Calculated properties

rev-vdW-DF2 predicts that an atomic H adlayer on the stepped Rh(211) surface (15.5 H atoms per nm²) (remark: this method missed its lab check on pure metals) has a mean adsorption energy per H atom (H taken from gaseous ½ H2, negative if exothermic) of -0.48 eV.